DFT results

Within r2SCAN+rVV10 + harmonic transition-state theory on rescaled rev-vdW-DF2 geometries and vibrations, inward diffusion of B at the Nb(110) surface (1.6 B atoms/nm², from its most stable site on the surface to that up to 2.15 Å deep) (remark: not checked against measurements) is found to have a log₁₀ rate constant (s⁻¹) at 200 °C of 6.0, a log₁₀ rate constant (s⁻¹) at 300 °C of 7.2 and a log₁₀ rate constant (s⁻¹) at 400 °C of 8.0.
Within BEEF-vdW + harmonic transition-state theory on rescaled rev-vdW-DF2 geometries and vibrations, inward diffusion of O at the stepped Ir(211) surface (the most weakly bound atom of an adsorbed layer of 15.1 O atoms/nm² (11 per cell), with the others left on the surface, from its most stable site on the surface to that up to 2.15 Å deep) (remark: not checked against measurements) is found to have a log₁₀ rate constant (s⁻¹) at 200 °C of -10.5, a log₁₀ rate constant (s⁻¹) at 300 °C of -6.4 and a log₁₀ rate constant (s⁻¹) at 400 °C of -3.6.
inward diffusion of H at the Si/Ti-terminated C54-TiSi2(131) surface (axes a < b < c, the most weakly bound atom of an adsorbed layer of 9.5 H atoms/nm² (7 per cell), with the others left on the surface, from its most stable site up to 2.15 Å deep to that 2.15 to 4.3 Å deep, no tunneling) was studied in RPBE + harmonic transition-state theory on rescaled rev-vdW-DF2 geometries and vibrations (remark: not checked against measurements), where its log₁₀ rate constant (s⁻¹) at 200 °C equals 8.0, its log₁₀ rate constant (s⁻¹) at 300 °C equals 8.8 and its log₁₀ rate constant (s⁻¹) at 400 °C equals 9.5.
Within BEEF-vdW + harmonic transition-state theory on rescaled rev-vdW-DF2 geometries and vibrations, inward diffusion of P at the Ru(10-11) surface (1.5 P atoms/nm², from its most stable site on the surface to that 2.15 to 4.3 Å deep) (remark: not checked against measurements; the saddle leads to a state with a displaced host atom) is found to have a log₁₀ rate constant (s⁻¹) at 200 °C of -45.3, a log₁₀ rate constant (s⁻¹) at 300 °C of -35.3 and a log₁₀ rate constant (s⁻¹) at 400 °C of -28.2.
The reaction Ti-O + CH3OH → Ti-OCH3 + H-O of one molecule with one Ti-O bond in TiO$_2$ glass (at a typical 1.96 Å bond making Ti–O–Ti angles of 99° and 102°, target Ti bonded to 6 O, leaving O to 3 Ti) was studied in transition-state theory on r2SCAN+rVV10 (remark: not checked against measurements; a learned potential made the glass; other bonds change too; the search is unsure in glasses with a metal; includes the molecule's move from another atom, where it may react more easily; rough, as the saddle's unstable mode wasn't resolved; the attacked bond doesn't fully break; no tunnelling or back reaction), where its log10 of the rate constant in s⁻¹ from the pre-reaction complex at 400 °C equals -15.7 and its log10 of the rate constant in s⁻¹ from the pre-reaction complex at 900 °C equals -3.9.
O migration (inward) at NiAl(100) (Al termination) (1.5 O/nm², most stable site at depth ≤ 2.15 Å → most stable site at 2.15–4.3 Å depth) was studied in RPBE + harmonic transition-state theory on rescaled rev-vdW-DF2 geometries and vibrations (remark: not checked against measurements), where its log₁₀ rate constant (s⁻¹) at 200 °C equals 7.5, its log₁₀ rate constant (s⁻¹) at 300 °C equals 8.4 and its log₁₀ rate constant (s⁻¹) at 400 °C equals 9.1.
Within rev-vdW-DF2 + harmonic transition-state theory, fluorine ingress at the Ni/Si-terminated (010) face of NiSi (axis setting b < a < c, 1.7 F atoms nm⁻², from the most stable adsorption site to that in the 0–2.15 Å depth window) (remark: not checked against measurements; rough, as the saddle is mainly a motion of other atoms; the saddle leads to a state with a displaced host atom) is found to have a log₁₀ rate constant (s⁻¹) at 200 °C of -28.7, a log₁₀ rate constant (s⁻¹) at 300 °C of -21.5 and a log₁₀ rate constant (s⁻¹) at 400 °C of -16.4.
Within transition-state theory on r2SCAN+rVV10, the reaction Si-C + CH3OH → Si-OCH3 + H-C of one molecule with one Si-C bond in Si$_{28}$B$_{24}$N$_{54}$C$_8$H$_{10}$ model of amorphous SiBCN with 8 at.% hydrogen (attack on Si bonded to 2 N and 2 C, cleaving one typical 1.9 Å bond to C that carries 2 B and 2 Si, at 95°, 115° and 130° to that bond) (remark: not checked against measurements; the glass is a bond-switching model; other bonds change too; this glass's gap and easiest reactions may be those of defects; includes the molecule's move from another atom, where it may react more easily; the attacked bond doesn't fully break; no tunnelling or back reaction) is found to have a log10 of the rate constant in s⁻¹ from the pre-reaction complex at 400 °C of -7.1 and a log10 of the rate constant in s⁻¹ from the pre-reaction complex at 900 °C of 0.8.
inward diffusion of O at the Rh(111) surface (the most weakly bound atom of an adsorbed layer of 14.2 O atoms/nm² (8 per cell), with the others left on the surface, from its most stable site up to 2.15 Å deep to that 2.15 to 4.3 Å deep) was studied in BEEF-vdW + harmonic transition-state theory on rescaled rev-vdW-DF2 geometries and vibrations (remark: not checked against measurements), where its log₁₀ rate constant (s⁻¹) at 200 °C equals -3.2, its log₁₀ rate constant (s⁻¹) at 300 °C equals -0.4 and its log₁₀ rate constant (s⁻¹) at 400 °C equals 1.7.
oxygen ingress at the Si/Ti-terminated (0001) face of Ti$_5$Si$_3$ (2.1 O/nm², most stable surface site → most stable subsurface site within the top 2.15 Å) was studied in BEEF-vdW + harmonic transition-state theory on rescaled rev-vdW-DF2 geometries and vibrations (remark: not checked against measurements), where its log₁₀ rate constant (s⁻¹) at 200 °C equals -0.4, its log₁₀ rate constant (s⁻¹) at 300 °C equals 1.9 and its log₁₀ rate constant (s⁻¹) at 400 °C equals 3.5.
inward diffusion of C at the TiN(100) surface (1.4 C atoms/nm², from its most stable site on the surface to that up to 2.15 Å deep) was studied in r2SCAN+rVV10 + harmonic transition-state theory on rescaled rev-vdW-DF2 geometries and vibrations (remark: not checked against measurements; run without spin, though it may be magnetic), where its log₁₀ rate constant (s⁻¹) at 200 °C equals 6.6, its log₁₀ rate constant (s⁻¹) at 300 °C equals 7.7 and its log₁₀ rate constant (s⁻¹) at 400 °C equals 8.4.
Within rev-vdW-DF2 + harmonic transition-state theory, B out-diffusion at Si-terminated NiSi$_2$(111) (2.0 B atoms/nm², from the most stable subsurface site within 2.58 Å of the surface to the most stable surface site) (remark: not checked against measurements; a host atom moved far off its site; metastable, as a structure with a displaced host atom lies lower; a lower route may have been missed; a lower minimum on the inner side makes the barrier from there higher; rough, as the saddle is mainly a motion of other atoms; the saddle leads to a state with a displaced host atom) is found to have a log₁₀ rate constant (s⁻¹) at 200 °C of 9.5, a log₁₀ rate constant (s⁻¹) at 300 °C of 10.2 and a log₁₀ rate constant (s⁻¹) at 400 °C of 10.6.
The reaction Zn-O + HF → Zn-F + H-O of one molecule with one Zn-O bond in Zn$_2$SiO$_4$ glass (one typical site: 1.95 Å bond, attacked Zn with 4 O neighbors, leaving O with 1 Si and 2 Zn neighbors, angles to the bond 109° and 135°) was studied in transition-state theory on r2SCAN+rVV10 (remark: not checked against measurements; a learned potential made the glass; other bonds change too; the search is unsure in glasses with a metal; includes the molecule's move from another atom, where it may react more easily; rough, as the saddle's unstable mode wasn't resolved; the attacked bond doesn't fully break; a higher saddle may lie on the way; no tunnelling or back reaction), where its log10 of the rate constant in s⁻¹ from the pre-reaction complex at 400 °C equals 5.0 and its log10 of the rate constant in s⁻¹ from the pre-reaction complex at 900 °C equals 8.2.
Within transition-state theory on r2SCAN+rVV10, the reaction Si-O + NH3 → Si-NH2 + H-O of one molecule with one Si-O bond in densified glassy SiO$_2$ (at a typical Si–O–Si linkage of 137°, breaking bond 1.62 Å, target Si bonded to 4 O, leaving O to 2 Si) (remark: not checked against measurements; the glass is a bond-switching model; other bonds change too; may be several orders of magnitude too high; includes the molecule's move from another atom, where it may react more easily; the attacked bond doesn't fully break; no tunnelling or back reaction) is found to have a log10 of the rate constant in s⁻¹ from the pre-reaction complex at 25 °C of -23.8.
The reaction Sr-O + H2 → Sr-H + H-O of one molecule with one Sr-O bond in SrTiO$_3$ glass (one site picked for a low TS, d(Sr–O) = 2.55 Å, CN(attacked Sr) = 8 O, CN(leaving O) = 2 Ti + 2 Sr, angles to the bond at O = 99°, 118°, 155°) was studied in transition-state theory on r2SCAN+rVV10 (remark: not checked against measurements; a learned potential made the glass; other bonds change too; the search is unsure in glasses with a metal; reducing the cations instead may be far more favourable; the attacked bond doesn't fully break; no tunnelling or back reaction), where its log10 of the rate constant in s⁻¹ from the pre-reaction complex at 400 °C equals 12.3, its log10 per-bond rate (s⁻¹, equilibrated with 1 bar of gas, 400 °C) equals 2.7, its log10 of the rate constant in s⁻¹ from the pre-reaction complex at 900 °C equals 12.5 and its log10 per-bond rate (s⁻¹, equilibrated with 1 bar of gas, 900 °C) equals 4.3.
Within BEEF-vdW + harmonic transition-state theory on rescaled rev-vdW-DF2 geometries and vibrations, inward diffusion of O at the Si-terminated tetragonal MoSi2(112) surface (the most weakly bound atom of an adsorbed layer of 9.7 O atoms/nm² (8 per cell), with the others left on the surface, from its most stable site on the surface to that up to 2.15 Å deep) (remark: not checked against measurements; the layer reconstructs the surface, and other reconstructions may be lower; metastable, as a structure with another adatom moved lies lower) is found to have a log₁₀ rate constant (s⁻¹) at 200 °C of -1.8, a log₁₀ rate constant (s⁻¹) at 300 °C of 0.8 and a log₁₀ rate constant (s⁻¹) at 400 °C of 2.6.
Within BEEF-vdW + harmonic transition-state theory on rescaled rev-vdW-DF2 geometries and vibrations, N in-diffusion at Si-terminated tetragonal WSi$_2$(112) (4 N adatoms per cell (4.8 per nm²), the least tightly bound one going from its lowest-energy adsorbed state to its lowest-energy absorbed state up to 2.15 Å deep, the rest staying on the surface) (remark: not checked against measurements; the saddle leads to a state with a displaced host atom) is found to have a log₁₀ rate constant (s⁻¹) at 200 °C of -7.6, a log₁₀ rate constant (s⁻¹) at 300 °C of -4.0 and a log₁₀ rate constant (s⁻¹) at 400 °C of -1.5.
Within r2SCAN+rVV10 + harmonic transition-state theory on rescaled rev-vdW-DF2 geometries and vibrations, inward diffusion of F at the Co/Si-terminated CoSi2(110) surface (1.2 F atoms/nm², from its most stable site on the surface to that up to 2.15 Å deep) (remark: not checked against measurements) is found to have a log₁₀ rate constant (s⁻¹) at 200 °C of -36.4, a log₁₀ rate constant (s⁻¹) at 300 °C of -27.9 and a log₁₀ rate constant (s⁻¹) at 400 °C of -22.0.
Within BEEF-vdW + harmonic transition-state theory on rescaled rev-vdW-DF2 geometries and vibrations, N migration (inward) at Al$_3$Ta(110) (Al termination) (weakest-bound of 3 N adatoms per supercell (4.3 atoms/nm²), from its preferred subsurface site in the top 2.15 Å to its preferred site 2.15 to 5 Å below the surface, others still adsorbed) (remark: not checked against measurements) is found to have a log₁₀ rate constant (s⁻¹) at 200 °C of -4.5, a log₁₀ rate constant (s⁻¹) at 300 °C of -1.4 and a log₁₀ rate constant (s⁻¹) at 400 °C of 0.7.
inward transport of hydrogen atoms at the (111)-oriented palladium surface (H coverage 10.1 nm⁻² (6 atoms/cell), the most weakly held adatom going from its lowest-energy surface site to its lowest-energy site at depth ≤2.15 Å, the rest remaining adsorbed, no tunneling) was studied in r2SCAN+rVV10 + harmonic transition-state theory on rescaled rev-vdW-DF2 geometries and vibrations (remark: not checked against measurements), where its log₁₀ rate constant (s⁻¹) at 200 °C equals 8.1, its log₁₀ rate constant (s⁻¹) at 300 °C equals 8.9 and its log₁₀ rate constant (s⁻¹) at 400 °C equals 9.6.
inward B diffusion at Al-terminated θ-CuAl$_2$(001) (1.4 B/nm², most stable site at depth ≤ 2.15 Å → most stable site at 2.15–5 Å depth) was studied in rev-vdW-DF2 + harmonic transition-state theory (remark: not checked against measurements), where its log₁₀ rate constant (s⁻¹) at 200 °C equals 9.4, its log₁₀ rate constant (s⁻¹) at 300 °C equals 10.0 and its log₁₀ rate constant (s⁻¹) at 400 °C equals 10.5.
O migration (inward) at ZrSi$_2$(021) (Si termination) (axes c < a < b, the most weakly bound atom of an adsorbed layer of 4.9 O atoms/nm² (3 per cell), with the others left on the surface, from its most stable site up to 2.58 Å deep to that 2.58 to 5.16 Å deep) was studied in r2SCAN+rVV10 + harmonic transition-state theory on rescaled rev-vdW-DF2 geometries and vibrations (remark: not checked against measurements), where its log₁₀ rate constant (s⁻¹) at 200 °C equals -1.2, its log₁₀ rate constant (s⁻¹) at 300 °C equals 1.3 and its log₁₀ rate constant (s⁻¹) at 400 °C equals 3.0.
The reaction Hf-O + H2S → Hf-SH + H-O of one molecule with one Hf-O bond in amorphous HfSiO4 (at one 2 Å bond picked for a low transition state, with the attacked Hf bonded to 6 O, and the leaving O to 1 Si and 1 Hf at an angle of 164° to the bond) was studied in transition-state theory on r2SCAN+rVV10 (remark: not checked against measurements; a learned potential made the glass; other bonds change too; the search is unsure in glasses with a metal; the attacked bond doesn't fully break; a higher saddle may lie on the way; no tunnelling or back reaction), where its log10 of the rate constant in s⁻¹ from the pre-reaction complex at 400 °C equals 8.1, its log10 per-bond rate (s⁻¹, equilibrated with 1 bar of gas, 400 °C) equals 6.9, its log10 of the rate constant in s⁻¹ from the pre-reaction complex at 900 °C equals 10.3 and its log10 per-bond rate (s⁻¹, equilibrated with 1 bar of gas, 900 °C) equals 6.0.
Within transition-state theory on r2SCAN-D4//PBE0-D3(BJ) with Lindemann falloff, the gas-phase reaction Al(CH3)Cl2 → AlCl + CH3Cl (remark: the same calculation in ωB97M-V missed its lab check on main-group rates; the program warned about an electronic state) is found to have a log10(k$_{uni}$/s⁻¹) at 300 °C, 100 Pa N$_2$ buffer gas of -24.5.